DFT results

decomposition of SiH2I2* to SiHI2* + H* over silicon-terminated Mo3Si(110) with preadsorbed chlorine (8.9 atoms/nm²), 1.35 nm² cell; harmonic transition-state theory on RPBE//rev-vdW-DF2 (remark: the barrier may be too high, as the path starts above the reactants' lowest state; the surface itself rearranges; the layer rearranges into a higher form than its reference, and a lower one may exist); log10 of the reaction probability per collision from the gas (300 °C, if the layer doesn't block it) -40.8
cubic BN (F-43m) containing 2.7×10²¹ cm⁻³ substitutional Be on B sites (3.12% site fraction), periodic array of neutral dopants, at the undoped r2SCAN lattice, no spin-orbit coupling; LAK on r²SCAN geometries (remark: the same calculation in HSE06 missed its lab check); optical effective mass (undoped host with as many holes in rigid bands) 0.718 m_e; unscreened plasma energy (undoped host with as many holes in rigid bands) 2.26 eV
(010) surface of fluorinated β-Ga2O3, 11.6 F atoms/nm², reaction Ga(acnac)2* + F* + Hacnac(g) → Ga(acnac)3* + HF(g) (acnac = 4-iminopent-2-en-2-olate) at a top Ga atom (originally bonded to 3 F and 2 O), 1.37 nm² cell; HSE06-D3(BJ)//r²SCAN+rVV10 (remark: not checked against measurements; a state may be metastable; the surface is metastable, as it has a lower form); reaction energy of the ligand's uptake -0.47 eV
amorphous La2Si2O7 network, reaction Si-O + HCl → Si-Cl + H-O of one molecule with one Si-O bond, at one 1.69 Å bond picked as typical, with the attacked Si bonded to 4 O, and the leaving O to 2 Si and 1 La at angles of 90° and 135° to the bond; PBE0-D3(BJ) on r²SCAN+rVV10 geometries (remark: barely checked against measurements; a learned potential made the glass; other bonds change too; probably about 0.2 eV too low, to judge by coupled cluster on molecules; the search is unsure in glasses with a metal; the highest of 3 saddles; leaves out any barrier to the bond's final parting; includes a lasting rearrangement of the glass); transition-state energy (relative to the free gas and the empty glass) 3.38 eV
Si(110) covered with hydrogen except at the reacting site, band of the Si-H stretch of SiH bonded to Ge and two Si (one mode per cell) beside the reacting site before the step Si2H6(g) → Si2H5* + H* (at two bonded surface atoms (bare Si and bare Ge)), 1.3 nm² cell; DFT (PBEsol); harmonic wavenumber 2065 cm-1
amorphous indium-gallium oxide (3:1 In:Ga), O atom (bonded to 3 In and 1 Ga; 2.82 Å from the defect) at interstitial H (charge -1; as a hydroxyl; nearest metals Ga at 2.4 Å, In at 2.6 Å, In at 2.7 Å, In at 2.8 Å and In at 2.9 Å); HSE06 on r²SCAN geometries (remark: such values missed their lab check; a learned potential made the glass; metals trap two of the electrons, and in HSE06 such forms are almost never as stable as charge +1; includes a lasting rearrangement of the glass; the sign means little, as η is near 1); quadrupole coupling C_Q of ¹⁷O -2.00 MHz
hydroxylated m-HfO2(-111) slab carrying 2.3 terminal OH and 2.3 bridging OH groups per square nanometre, reaction O-H* + GaCl3 → O-GaCl2* + HCl (first ligand exchange), 1.31 nm² cell; r²SCAN+rVV10; highest occupied level of the slab (before the step, relative to vacuum) -7.02 eV; lowest unoccupied level of the slab (before the step, relative to vacuum) -2.18 eV; highest occupied level of the slab (after the step, with any gaseous product gone, relative to vacuum) -7.40 eV; lowest unoccupied level of the slab (after the step, with any gaseous product gone, relative to vacuum) -2.58 eV
the reaction Ru(cymene)(chd)* + O* → Ru(cyclo[CH2CHCHCHCHCH])(cymene)* + OH* on Ru(0001) precovered with 7.5 O per nm², 1.59 nm² cell, chd: 1,3-cyclohexadiene, cymene: p-cymene; rev-vdW-DF2; C-H distance in the transition state (breaking bond) 1.32 Å; H-O distance in the transition state (forming bond) 1.32 Å; magnitude of the transition state's imaginary frequency (rigid slab) 1300 cm-1; net Bader charge on the adsorbate in the transition state 0.23 e; zero-point correction to the forward barrier -0.18 eV
amorphous HfO2 on amorphous SiO2, Hf atom (bonded to 5 O at 1.96 to 2.28 Å and 2 H at 2.00 to 2.33 Å; bonded to the added H; 1.5 Å into the amorphous HfO2 from the interface) at an O vacancy with added 2 H (charge 0; 0.6 Å into the amorphous HfO2 from the interface) in a stack; PBEsol ΔSCF on HSE06 geometries (remark: atoms' shifts narrowly missed their lab check; one small model of the interface; includes a wider rearrangement of the stack; the frozen core made Hf's shifts 21% too large in test molecules); core-level Hf 4f binding-energy shift (relative to the mean line inside the amorphous HfO2 without the defect) -0.07 eV; initial-state part of the Hf 4f shift (relative to the mean line inside the amorphous HfO2 without the defect) -0.10 eV; final-state (screening) part of the Hf 4f shift (relative to the mean line inside the amorphous HfO2 without the defect) 0.03 eV
quartz (SiO2) (space group P3221), defect pair of O-site N and Si-site C (N_O–C_Si), in its lowest form at each charge; HSE06 hybrid DFT (remark: not checked against measurements); lowest principal value of the elastic dipole (positive if it expands the crystal) (charge -1, Fermi level at the valence band top) -7.9 eV; middle principal value of the elastic dipole (positive if it expands the crystal) (charge -1, Fermi level at the valence band top) -5.4 eV; highest principal value of the elastic dipole (positive if it expands the crystal) (charge -1, Fermi level at the valence band top) -3.0 eV
Ta (space group Im-3m), random substitution of tantalum by tin, 6.0 per 100 lattice sites; DFT (PBEsol); typical distance from Sn to the nearest Sn 3.73 Å; typical distance from Sn to the nearest Ta 2.87 Å; typical distance from Ta to the nearest Ta 2.80 Å
GaSb (space group F-43m), in shear on (111) along [1-10], other stresses relaxed; r2SCAN meta-GGA; true shear stress (at 1.4% shear strain) 0.39 GPa; true shear stress (at 3.5% shear strain) 1.00 GPa; true shear stress (at 7% shear strain) 1.96 GPa; true shear stress (at 10.5% shear strain) 2.82 GPa; true shear stress (at 14% shear strain) 3.56 GPa; true shear stress (at 17.5% shear strain) 4.15 GPa
bixbyite In2O3, defect pair of In-site Zr and In-site Zn (Zr_In–Zn_In), charge +1, spin 1/2, on the In site with 6 O at a mean 2.19 Å and the In site with 6 O at a mean 2.19 Å, about C1 symmetry, nucleus: Zr with 6 O at 2.06 to 2.19 Å, part of the defect, 6.17 Å from the atom with the most spin; PBEsol on HSE06 geometries; quadrupole coupling eQVzz/h of ⁹¹Zr 32.7 MHz; net spin on the atom (in its Voronoi cell) 0.000 electrons
zinc blende BeO with Zn on 33.3% of the cation sites, stress-free, one quasi-random Be32Zn16O48 cell; r²SCAN+rVV10; volume per cation site 16.49 Å³
c-Ge (Fd-3m) at a substitutional Mg doping level of 3.4×10²⁰ cm⁻³ (atomic fraction 0.781%), periodic array of neutral dopants, at the undoped r2SCAN lattice, conduction band edge taken at L; r2SCAN meta-GGA (remark: the same calculation in HSE06 missed its lab check); change from spin-orbit coupling in the optical effective mass (undoped host with as many holes in rigid bands) 14 %
Co interstitial in a-As2Se3, charge +3, Fermi level at mid-gap, mean over cells' lowest sites; r²SCAN+rVV10 on r²SCAN geometries (remark: not checked against measurements; a learned potential made the glass; charge or spin leaves the guest in some cells; the guest binds to a flaw of the glass in some cells); solution energy (against bulk Co) 1.70 eV; solution energy (against a free Co atom) -3.19 eV